Calculated properties

According to HSE06 + SOC, the InGaAs (In fraction 0.875)/In0.8125Al0.1875As0.875P0.125 interface on a (001) InAs0.375P0.625 substrate has a conduction band step from the first layer to the second layer of 0.299 eV, a valence band step from the second layer to the first layer of 0.191 eV, a calculated band gap of the first layer of 0.358 eV and a calculated band gap of the second layer of 0.847 eV.

According to HSE06 + SOC, the In0.1875Al0.4375Ga0.375As/In0.125Al0.1875Ga0.6875As0.8125P0.1875 interface on a (001) In0.375Al0.625As substrate has a conduction band step from the first layer to the second layer of -0.109 eV, a valence band step from the second layer to the first layer of -0.138 eV, a calculated band gap of the first layer of 1.44 eV and a calculated band gap of the second layer of 1.20 eV.

At the HSE06 + SOC level, the InP/AlAs0.3125P0.375Sb0.3125 interface on a (001) InP substrate shows a conduction band step from the first layer to the second layer of 0.311 eV, a valence band step from the second layer to the first layer of -0.302 eV, a calculated band gap of the first layer of 1.38 eV and a calculated band gap of the second layer of 1.39 eV.

At the HSE06 + SOC level, the GaAs/InAlP (In fraction 0.25) interface on a (001) GaAs substrate shows a conduction band step from the first layer to the second layer of -0.0796 eV, a valence band step from the second layer to the first layer of 0.824 eV, a calculated band gap of the first layer of 1.30 eV and a calculated band gap of the second layer of 2.05 eV.

At the HSE06 + SOC level, the MgSeTe (Te fraction 0.375)/GaSb interface on a (110) GaSb substrate (remark: this method failed a lab check: barrier for electrons) shows a conduction band step from the first layer to the second layer of -0.378 eV.

At the HSE06 + SOC level, Si0.34375Ge0.65625/Si0.65625Ge0.34375 on Si0.59375Ge0.40625(110) shows a conduction band step from the first layer to the second layer of -0.119 eV, a valence band step from the second layer to the first layer of 0.292 eV, a calculated band gap of the first layer of 0.840 eV and a calculated band gap of the second layer of 1.01 eV.

At the HSE06 + SOC level, the Ge/Si0.75Ge0.125Sn0.125 interface on a (001) Si substrate shows a conduction band step from the first layer to the second layer of -0.385 eV, a valence band step from the second layer to the first layer of 0.460 eV, a calculated band gap of the first layer of 0.455 eV and a calculated band gap of the second layer of 0.530 eV.

According to HSE06 + SOC, MgS/MgSe on Zn0.6875Cd0.3125Se(001) has a conduction band step from the first layer to the second layer of -0.130 eV, a valence band step from the second layer to the first layer of -0.687 eV, a calculated band gap of the first layer of 4.36 eV and a calculated band gap of the second layer of 3.54 eV.